1. orthorhombic BaAl2Si2 (barium aluminum silicide) in Pnma, #62: r2SCAN plasma frequency 0.98 eV, rms Fermi velocity 3.56 ×10⁵ m/s, resistivity times mean free path 192 ×10⁻¹⁶ Ω m², lowest plasma frequency 0.58 eV, highest plasma frequency 1.32 eV, resistivity times mean free path along best axis 113 ×10⁻¹⁶ Ω m²
2. ZrTi3As2 in I4mm: r2SCAN bulk modulus 143 GPa
3. YRuRhGa2 in I-4m2: r2SCAN states at the Fermi level 0.25 per eV per atom
4. orthorhombic Mg2CoRhAs2 (magnesium cobalt rhodium arsenide) in Ibam, #72: r2SCAN plasma frequency 2.24 eV, rms Fermi velocity 2.80 ×10⁵ m/s, resistivity times mean free path 30.2 ×10⁻¹⁶ Ω m², lowest plasma frequency 1.99 eV, highest plasma frequency 2.52 eV, resistivity times mean free path along best axis 25.7 ×10⁻¹⁶ Ω m²
5. Sc3As in Cmcm: r2SCAN (remark: metallic, and in good metals electrons carry most of the heat) bulk over shear modulus 1.58, longitudinal sound speed 5.91 km/s, transverse sound speed 3.46 km/s, mean sound speed 3.84 km/s, Debye temperature 411 K, minimum lattice thermal conductivity 0.92 W/(m K)
6. NiAl2S4 in Imma: r2SCAN energy above hull 28 meV/atom, cohesive energy 4.38 eV/atom, density 3.27 g/cm³
7. rhombohedral KTl2BiI6 (potassium thallium bismuth iodide) in R3, #146: r²SCAN+rVV10 calculated band gap 2.81 eV
8. orthorhombic AlIrO4 (aluminum iridium oxide) in Cmmm, #65: r2SCAN resistivity times mean free path along worst axis 980 ×10⁻¹⁶ Ω m²
9. ZnInGaSe4 in I-4: r²SCAN+rVV10 elastic constant (C16) 1.4 GPa
10. trigonal BaPtPuO6 (barium platinum plutonium oxide) in P-31c, #163: r2SCAN nearest neighbours (Pt–O) 2.02 Å, nearest neighbours (Pu–O) 2.08 Å, nearest neighbours (Ba–O) 2.67 Å
11. tetragonal CoNiRhPt intermetallic in I-4m2, #119: r2SCAN resistivity times mean free path along worst axis 7.29 ×10⁻¹⁶ Ω m², spin polarisation of current 19 %
12. monoclinic Li4MnCr3(PO4)4 in Pm, #6: r²SCAN+U site moments (Mn) 4.22 μB